Computed values

Q: What does r2SCAN give for orthorhombic Sr-Ca-Sn compound Sr<sub>2</sub>CaSn<sub>5</sub> in Cmcm?
A: The plasma frequency is 2.77 eV, the rms Fermi velocity is 4.92 ×10⁵ m/s, the resistivity times mean free path is 33.2 ×10⁻¹⁶ Ω m², the lowest plasma frequency is 2.16 eV, the highest plasma frequency is 3.06 eV and the resistivity times mean free path along best axis is 27.0 ×10⁻¹⁶ Ω m².

Task: estimate the r2SCAN result for tetragonal niobium ruthenium aluminum silicide Nb<sub>2</sub>Ru<sub>5</sub>AlSi<sub>2</sub> in P4/mbm.
Answer: plasma frequency 2.70 eV, rms Fermi velocity 3.89 ×10⁵ m/s, resistivity times mean free path 28.7 ×10⁻¹⁶ Ω m², lowest plasma frequency 1.43 eV, highest plasma frequency 4.22 eV and resistivity times mean free path along best axis 12.9 ×10⁻¹⁶ Ω m²